Simulation summary

Compound  Space group  Theory  Atomic volume [Å^3/atom]
hexagonal Ag₃Ni₂La  P6/mmm, No. 191  DFT-PBEsol  17.6